According to r2SCAN with HSE06 band edges, a Zr-on-Nd substitution in neodymium iodate (P2₁/c) (remark: 4f levels left out) has a transition level above valence band (+1/-1) of 3.18 eV and a transition level below conduction band (+1/-1) of 1.72 eV.

According to HSE06, a Mg-on-Al antisite in MgAl₂TiO₆ (R3) (position 3a, x/a = 0, y/b = 0, z/c = 0.71) (remark: further charges may be stable) has a transition level above valence band (0/-1) of 0.74 eV and a transition level below conduction band (0/-1) of 4.50 eV.

At the HSE06 level, an Y-on-Hf substitution paired with a N-on-O substitution in monoclinic hafnium oxide (remark: the host may rearrange around N_O–Y_Hf(+1)) shows a transition level above valence band (+1/-2) of 2.04 eV and a transition level below conduction band (+1/-2) of 3.65 eV.

At the r2SCAN+rVV10 with HSE06 band edges level, H in an interstitial position in Hg₄BeSe₅ (I-4) shows a transition level above valence band (+1/0) of 0.62 eV and a transition level below conduction band (+1/0) of 0.00 eV.